## Si3N4 (amorphous), reaction Si-N + H2 → Si-H + H-N of one molecule with one Si-N bond, one bond selected for low TS and product energies, r = 1.66 Å, CN(attacked Si) = 4 N, CN(leaving N) = 2 Si, angle at the leaving atom 113°
r²SCAN+rVV10 results
remark: a learned potential made the glass; the attacked bond doesn't fully break
calculated gap of the cell at Γ (at the transition state): 2.99 eV
calculated gap of the cell at Γ (in the product): 3.26 eV

## amorphous Si36N22C28H54 (SiCN:H, [H] = 39 at.%), reaction Si-H + NH3 → Si-NH2 + H2 of one molecule with one Si-H bond, scissile bond 1.49 Å, one site picked for a low-lying TS, Si reaction center bound to 1 H, 1 N and 2 C, departing H bound to 1 Si
PBE0-D3(BJ) on r²SCAN+rVV10 geometries results
remark: the glass is a bond-switching model; the highest of 2 saddles
calculated gap of the cell at Γ (at the transition state): 5.33 eV

## H-containing amorphous SiBCN (8 at.% H, simulated as Si28B24N54C8H10), reaction Si-N + NH3 → Si-NH2 + H-N of one molecule with one Si-N bond, one representative 1.67 Å bond, attacked Si coordinated by 3 N and 1 C, leaving N by 3 Si at 124° and 140° to that bond
PBE0-D3(BJ) on r²SCAN+rVV10 geometries results
remark: the glass is a bond-switching model; this glass's gap and easiest reactions may be those of defects
calculated gap of the cell at Γ (before the molecule comes): 3.82 eV
calculated gap of the cell at Γ (with the molecule beside it, before it reacts): 3.92 eV

## Al3O3N (amorphous), reaction Al-N + H2O → Al-OH + H-N of one molecule with one Al-N bond, at one 1.88 Å bond picked for a low product, with the attacked Al bonded to 4 O and 1 N, and the leaving N to 4 Al at angles of 89°, 109° and 110° to the bond
PBE0-D3(BJ) on r²SCAN+rVV10 geometries results
remark: a learned potential made the glass
calculated gap of the cell at Γ (before the molecule comes): 5.47 eV

## Zn2SiO4 (amorphous), reaction Si-O + H2O → Si-OH + H-O of one molecule with one Si-O bond, for cleavage of one typical Si–O bond of length 1.66 Å, Si center bound to 4 O, departing O bound to 2 Si and 1 Zn, angles at O of 120° and 121° to the bond
PBE0-D3(BJ) on r²SCAN+rVV10 geometries results
remark: a learned potential made the glass
calculated gap of the cell at Γ (before the molecule comes): 4.84 eV
calculated gap of the cell at Γ (with the molecule beside it, before it reacts): 4.81 eV
calculated gap of the cell at Γ (in the product): 4.84 eV

## H-containing amorphous SiOCN (11 at.% H, simulated as Si40O40N18C10H14), reaction Si-N + HCl → Si-Cl + H-N of one molecule with one Si-N bond, at one Si–N bond taken as typical, 1.74 Å long and at 107° and 139° to the leaving atom's other bonds, attacked Si coordinated to 3 O and 1 N, leaving N to 1 H and 2 Si
r²SCAN+rVV10 results
remark: the glass is a bond-switching model; the attacked bond doesn't fully break
calculated gap of the cell at Γ (at the transition state): 4.65 eV
calculated gap of the cell at Γ (in the product): 4.71 eV

## phosphosilicate glass with one P to eight Si (modelled as Si32P4O74), reaction Si-O + HCl → Si-Cl + H-O of one molecule with one Si-O bond, at one 1.63 Å bond picked for a low transition state, with the attacked Si bonded to 4 O, and the leaving O to 2 Si at an angle of 137° to the bond
PBE0-D3(BJ) on r²SCAN+rVV10 geometries results
remark: the glass is a bond-switching model; the highest of 2 saddles
calculated gap of the cell at Γ (at the transition state): 7.74 eV

## ZrO2 (amorphous), reaction Zr-O + HCl → Zr-Cl + H-O of one molecule with one Zr-O bond, one representative bond, d(Zr–O) = 2.05 Å, forming ∠Zr–O–Zr = 98° and 140°, attacked Zr bound to 7 O, leaving O to 3 Zr
PBE0-D3(BJ) on r²SCAN+rVV10 geometries results
remark: a learned potential made the glass
calculated gap of the cell at Γ (before the molecule comes): 5.95 eV

## low-density amorphous SiO2, reaction Si-O + H2O → Si-OH + H-O of one molecule with one Si-O bond, one bond chosen as representative, 1.61 Å long, coordination 4 O at the attacked Si and 2 Si at the leaving O, angle at that O 146°
PBE0-D3(BJ) on r²SCAN+rVV10 geometries results
remark: the glass is a bond-switching model
calculated gap of the cell at Γ (before the molecule comes): 8.24 eV
calculated gap of the cell at Γ (with the molecule beside it, before it reacts): 7.71 eV
calculated gap of the cell at Γ (at the transition state): 7.69 eV
calculated gap of the cell at Γ (in the product): 8.19 eV

## amorphous Al2SiO5, reaction Si-O + NH3 → Si-NH2 + H-O of one molecule with one Si-O bond, at one 1.57 Å bond picked as typical, with the attacked Si bonded to 4 O, and the leaving O to 1 Si and 1 Al at an angle of 162° to the bond
PBE0-D3(BJ) on r²SCAN+rVV10 geometries results
remark: a learned potential made the glass; the attacked bond doesn't fully break
calculated gap of the cell at Γ (at the transition state): 6.11 eV
calculated gap of the cell at Γ (in the product): 6.62 eV

## TiO2 (amorphous), reaction Ti-O + NH3 → Ti-NH2 + H-O of one molecule with one Ti-O bond, for cleavage of one 1.78 Å bond selected for a low transition-state energy, where the attacked Ti has 5 O neighbors and the departing O has 2 Ti neighbors, with an Ti–O–Ti angle of 131°
PBE0-D3(BJ) on r²SCAN+rVV10 geometries results
remark: a learned potential made the glass; the attacked bond doesn't fully break
calculated gap of the cell at Γ (at the transition state): 4.58 eV
calculated gap of the cell at Γ (in the product): 4.58 eV

## a-SiN:H with 20 at.% H (Si44N62H26 model), reaction Si-H + NH3 → Si-NH2 + H2 of one molecule with one Si-H bond, for a single 1.48 Å bond judged typical, the attacked silicon binding hydrogen at 1.48 Å and three nitrogen atoms at 1.71, 1.75 and 1.75 Å, the leaving hydrogen binding 1 Si
PBE0-D3(BJ) on r²SCAN+rVV10 geometries results
remark: the glass is a bond-switching model
calculated gap of the cell at Γ (before the molecule comes): 5.73 eV
calculated gap of the cell at Γ (with the molecule beside it, before it reacts): 5.84 eV
calculated gap of the cell at Γ (in the product): 5.71 eV

## amorphous Si46N32C26H28 (SiCN:H, [H] = 21 at.%), reaction Si-H + HF → Si-F + H2 of one molecule with one Si-H bond, cleavage of one 1.48 Å bond chosen for a low-lying product, between an attacked Si bonded to 1 H and 3 N and a leaving H bonded to 1 Si
PBE0-D3(BJ) on r²SCAN+rVV10 geometries results
remark: the glass is a bond-switching model; this glass's gap and easiest reactions may be those of defects
calculated gap of the cell at Γ (before the molecule comes): 4.64 eV
calculated gap of the cell at Γ (with the molecule beside it, before it reacts): 4.63 eV
calculated gap of the cell at Γ (at the transition state): 4.62 eV
calculated gap of the cell at Γ (in the product): 4.63 eV

## BPSG dielectric containing three boron and two phosphorus atoms per 14 silicon atoms (represented by Si28B6P4O75), reaction Si-O + HF → Si-F + H-O of one molecule with one Si-O bond, one bond chosen as representative, 1.61 Å long, coordination 4 O at the attacked Si and 2 Si at the leaving O, angle at that O 137°
PBE0-D3(BJ) on r²SCAN+rVV10 geometries results
remark: the glass is a bond-switching model
calculated gap of the cell at Γ (before the molecule comes): 7.73 eV
calculated gap of the cell at Γ (with the molecule beside it, before it reacts): 7.75 eV
calculated gap of the cell at Γ (in the product): 7.78 eV

## Ta2O5 (amorphous), reaction Ta-O + NH3 → Ta-NH2 + H-O of one molecule with one Ta-O bond, one bond chosen as representative, 2.02 Å long, coordination 6 O at the attacked Ta and 2 Ta at the leaving O, angle at that O 167°
PBE0-D3(BJ) on r²SCAN+rVV10 geometries results
remark: a learned potential made the glass; the attacked bond doesn't fully break; a higher saddle may lie on the way
calculated gap of the cell at Γ (at the transition state): 5.05 eV

## organosilicate glass (SiCOH) with two methyl groups to three Si (modelled as Si27C18O45H54), reaction Si-O + H2S → Si-SH + H-O of one molecule with one Si-O bond, at one 1.64 Å bond picked for a low product, with the attacked Si bonded to 3 O and 1 C, and the leaving O to 2 Si at an angle of 134° to the bond
r²SCAN+rVV10 results
remark: the glass is a bond-switching model
calculated gap of the cell at Γ (before the molecule comes): 6.12 eV
calculated gap of the cell at Γ (with the molecule beside it, before it reacts): 5.13 eV
calculated gap of the cell at Γ (at the transition state): 4.61 eV
calculated gap of the cell at Γ (in the product): 5.25 eV

## Si-rich hydrogenated amorphous silicon nitride (a-SiN:H, 13 at.% H, Si52N56H16 supercell), reaction Si-N + H2 → Si-H + H-N of one molecule with one Si-N bond, for one 1.85 Å Si–N bond chosen for its low-energy transition state, attacked Si coordinated by 4 N, leaving N by 3 Si, Si–N–Si angles 110° and 131° to that bond
r²SCAN+rVV10 results
remark: the glass is a bond-switching model
calculated gap of the cell at Γ (before the molecule comes): 2.65 eV
calculated gap of the cell at Γ (with the molecule beside it, before it reacts): 2.65 eV
calculated gap of the cell at Γ (at the transition state): 2.57 eV
calculated gap of the cell at Γ (in the product): 2.62 eV

## SiO2 (amorphous, Si:OH = 6:1, model formula Si36O75H6), reaction Si-O + HCl → Si-Cl + H-O of one molecule with one Si-O bond, for cleavage of one 1.61 Å bond selected for a low transition-state energy, where the attacked Si has 4 O neighbors and the departing O has 2 Si neighbors, with an Si–O–Si angle of 140°
r²SCAN+rVV10 results
remark: the glass is a bond-switching model
calculated gap of the cell at Γ (before the molecule comes): 6.28 eV
calculated gap of the cell at Γ (with the molecule beside it, before it reacts): 6.28 eV
calculated gap of the cell at Γ (in the product): 5.99 eV

## borosilicate glass with four B to 15 Si (modelled as Si30B8O72), reaction B-O + HF → B-F + H-O of one molecule with one B-O bond, at one 1.36 Å bond picked as typical, with the attacked B bonded to 3 O, and the leaving O to 1 B and 1 Si at an angle of 143° to the bond
PBE0-D3(BJ) on r²SCAN+rVV10 geometries results
remark: the glass is a bond-switching model
calculated gap of the cell at Γ (before the molecule comes): 8.25 eV
calculated gap of the cell at Γ (with the molecule beside it, before it reacts): 8.28 eV
calculated gap of the cell at Γ (at the transition state): 8.20 eV
calculated gap of the cell at Γ (in the product): 8.18 eV

## amorphous Al2O3, reaction Al-O + H2 → Al-H + H-O of one molecule with one Al-O bond, at one 1.83 Å bond picked for a low transition state and for a low product, with the attacked Al bonded to 5 O, and the leaving O to 3 Al at angles of 118° and 148° to the bond
r²SCAN+rVV10 results
remark: a learned potential made the glass
calculated gap of the cell at Γ (before the molecule comes): 4.31 eV
calculated gap of the cell at Γ (with the molecule beside it, before it reacts): 4.44 eV
calculated gap of the cell at Γ (at the transition state): 4.49 eV
calculated gap of the cell at Γ (in the product): 4.03 eV

## amorphous Si4O5N2, reaction Si-N + H2O → Si-OH + H-N of one molecule with one Si-N bond, at one 1.73 Å bond picked as typical, with the attacked Si bonded to 2 O and 2 N, and the leaving N to 3 Si at angles of 107° and 129° to the bond
PBE0-D3(BJ) on r²SCAN+rVV10 geometries results
remark: a learned potential made the glass; the attacked bond doesn't fully break
calculated gap of the cell at Γ (at the transition state): 6.62 eV
calculated gap of the cell at Γ (in the product): 6.57 eV

## Si30C10O55H30 supercell representing OSG (SiCOH) with 1 terminal methyl per 3 Si, reaction Si-CH3 + H2O → Si-OH + CH4 of one molecule with one Si-CH3 bond, at one 1.83 Å bond picked as typical, with the attacked Si bonded to O at 1.61, O at 1.63, O at 1.65 and C at 1.83 Å, and the leaving C to 3 H and 1 Si at angles of 110°, 111° and 112° to the bond
PBE0-D3(BJ) on r²SCAN+rVV10 geometries results
remark: the glass is a bond-switching model
calculated gap of the cell at Γ (before the molecule comes): 8.08 eV
calculated gap of the cell at Γ (with the molecule beside it, before it reacts): 7.93 eV
calculated gap of the cell at Γ (at the transition state): 7.55 eV
calculated gap of the cell at Γ (in the product): 8.04 eV

## organosilicate glass (SiCOH) with 25% of the bridging O atoms replaced by CH2 (Si32C16O48H32 supercell), reaction Si-O + HCl → Si-Cl + H-O of one molecule with one Si-O bond, single typical site: bond length 1.62 Å, Si under attack with 3 O and 1 C neighbors, departing O with 2 Si neighbors and a bond angle of 142°
PBE0-D3(BJ) on r²SCAN+rVV10 geometries results
remark: the glass is a bond-switching model
calculated gap of the cell at Γ (before the molecule comes): 7.01 eV
calculated gap of the cell at Γ (with the molecule beside it, before it reacts): 7.01 eV

## CaMgSi2O6 (amorphous), reaction Ca-O + H2O → Ca-OH + H-O of one molecule with one Ca-O bond, at one 2.45 Å bond picked for a low transition state and for a low product, with the attacked Ca bonded to 5 O, and the leaving O to 1 Si, 1 Mg and 1 Ca at angles of 98° and 137° to the bond
PBE0-D3(BJ) on r²SCAN+rVV10 geometries results
remark: a learned potential made the glass
calculated gap of the cell at Γ (before the molecule comes): 6.69 eV
calculated gap of the cell at Γ (with the molecule beside it, before it reacts): 6.66 eV
calculated gap of the cell at Γ (at the transition state): 6.65 eV
calculated gap of the cell at Γ (in the product): 6.60 eV

## hydrogenated amorphous SiC with 42 atomic percent hydrogen (simulated as Si40C44H60), reaction Si-CH3 + HF → Si-F + CH4 of one molecule with one Si-CH3 bond, at one 1.88 Å bond picked for a low transition state, with the attacked Si bonded to 2 C and 2 Si, and the leaving C to 3 H and 1 Si at angles of 108°, 109° and 114° to the bond
PBE0-D3(BJ) on r²SCAN+rVV10 geometries results
remark: the glass is a bond-switching model
calculated gap of the cell at Γ (before the molecule comes): 4.35 eV
calculated gap of the cell at Γ (with the molecule beside it, before it reacts): 4.36 eV
calculated gap of the cell at Γ (at the transition state): 4.37 eV
calculated gap of the cell at Γ (in the product): 4.44 eV

## H-free amorphous silicon oxycarbide with 9 at.% C (Si42C10O64 model), reaction Si-O + HF → Si-F + H-O of one molecule with one Si-O bond, for a single site chosen for its low-energy product, bond length 1.68 Å, the Si under attack bound to 3 O and 1 C and the departing O to 2 Si at 125° to that bond
PBE0-D3(BJ) on r²SCAN+rVV10 geometries results
remark: the glass is a bond-switching model
calculated gap of the cell at Γ (before the molecule comes): 7.16 eV
calculated gap of the cell at Γ (with the molecule beside it, before it reacts): 7.08 eV
calculated gap of the cell at Γ (at the transition state): 7.14 eV
calculated gap of the cell at Γ (in the product): 7.40 eV

## InGaZnO4 (amorphous), reaction Ga-O + H2 → Ga-H + H-O of one molecule with one Ga-O bond, at one 2.11 Å bond picked as typical, with the attacked Ga bonded to 5 O, and the leaving O to 1 Zn, 2 In and 1 Ga at angles of 98°, 110° and 139° to the bond
PBE0-D3(BJ) on r²SCAN+rVV10 geometries results
remark: a learned potential made the glass
calculated gap of the cell at Γ (before the molecule comes): 3.24 eV
calculated gap of the cell at Γ (with the molecule beside it, before it reacts): 3.32 eV

## amorphous fluorinated silicon oxide (SiOF) with 7 at.% fluorine (simulation cell Si36F8O68), reaction Si-F + H2O → Si-OH + HF of one molecule with one Si-F bond, cleavage of one 1.58 Å bond chosen for a low-lying product, between an attacked Si bonded to 1 F and 3 O and a leaving F bonded to 1 Si
PBE0-D3(BJ) on r²SCAN+rVV10 geometries results
remark: the glass is a bond-switching model
calculated gap of the cell at Γ (before the molecule comes): 8.47 eV
calculated gap of the cell at Γ (with the molecule beside it, before it reacts): 7.60 eV
calculated gap of the cell at Γ (at the transition state): 8.38 eV
calculated gap of the cell at Γ (in the product): 8.31 eV

## Ga2O3 (amorphous), reaction Ga-O + H2O → Ga-OH + H-O of one molecule with one Ga-O bond, one representative bond, d(Ga–O) = 1.84 Å, forming ∠Ga–O–Ga = 99° and 129°, attacked Ga bound to 5 O, leaving O to 3 Ga
PBE0-D3(BJ) on r²SCAN+rVV10 geometries results
remark: a learned potential made the glass; the attacked bond doesn't fully break
calculated gap of the cell at Γ (at the transition state): 4.38 eV
calculated gap of the cell at Γ (in the product): 4.42 eV

## GeS2 (amorphous), reaction Ge-S + H2O → Ge-OH + H-S of one molecule with one Ge-S bond, for cleavage of one 2.15 Å bond selected for a low transition-state energy, where the attacked Ge has 3 S neighbors and the departing S has 2 Ge neighbors, with an Ge–S–Ge angle of 105°
PBE0-D3(BJ) on r²SCAN+rVV10 geometries results
remark: a learned potential made the glass; the attacked bond doesn't fully break
calculated gap of the cell at Γ (at the transition state): 3.16 eV
calculated gap of the cell at Γ (in the product): 3.00 eV

## amorphous Si:H at 10 at.% H concentration (cell composition H12Si108), reaction Si-Si + NH3 → Si-NH2 + H-Si of one molecule with one Si-Si bond, at one 2.48 Å bond picked for a low transition state, with the attacked Si bonded to 1 H and 3 Si, and the leaving Si to 4 Si at angles of 101°, 118° and 126° to the bond
PBE0-D3(BJ) on r²SCAN+rVV10 geometries results
remark: a learned potential made the glass; the highest of 2 saddles
calculated gap of the cell at Γ (at the transition state): 2.20 eV

## MgSiO3 (amorphous), reaction Si-O + HF → Si-F + H-O of one molecule with one Si-O bond, attack on Si with 4 O ligands, at one bond of length 1.64 Å selected for a low TS, leaving O attached to 1 Si and 2 Mg at 125° and 141° relative to the bond
PBE0-D3(BJ) on r²SCAN+rVV10 geometries results
remark: a learned potential made the glass
calculated gap of the cell at Γ (before the molecule comes): 6.43 eV